Computed values

Ta2Si (space group I4/mcm) was studied in r²SCAN, where its cell volume per atom equals 16 Å³ per atom.

Within r²SCAN, TlMnSbI₆ (space group P312) (remark: doubtful: two programs disagree under PBEsol) is found to have a CBM effective mass of 1.23 m_0.

Within r²SCAN, a Si(C) center in β-cadmium oxalate (sublattice concentration 1/8) is found to have an energy of substitution of -2.0 eV.

A Mo(Ta) center in θ-tantalum nitride (sublattice concentration 1/18) was studied in MS1 (remark: doubtful: it includes the strain energy of another functional's geometry), where its energy of substitution equals 1.6 eV.

A neutral In-on-Nb antisite in Ti2NbIn (space group P4/mmm) (32-atom cell) was studied in HSE06, where its density of electronic states g(E) within roughly 0.4 eV on either side of the Fermi level equals 0.680 states/eV per atom.

Within LDA, a Re(W) center in ditungsten boride (W₂B) (space group I4/mcm) (sublattice concentration 1/16) (remark: doubtful: it includes the strain energy of another functional's geometry) is found to have an energy of substitution of 0.1 eV.

Within r²SCAN, N substituting for C (site 4 of 4) in GeSi3C3Sn (space group C2) (1 in 12) is found to have a unit-cell parameter a of 10.75 angstrom, a unit-cell parameter b of 4.812 angstrom, a cell length c of 9.601 angstrom and an atomic volume change ΔΩ/Ω_0 of 0.924 %.

Ni₈PdAuSn₂ (space group P1̄) was studied in BEEF-vdW, where its density of electronic states g(E) within roughly 0.4 eV on either side of the Fermi level equals 1.318 states/eV per atom.